Mo2STe2Se (Pm) | revTPSS (remark: doubtful: it includes the strain energy of another functional's geometry) | mixing energy relative to Mo2STe3 and Mo2SSe3 in the Pm structure: -39.19 meV atom⁻¹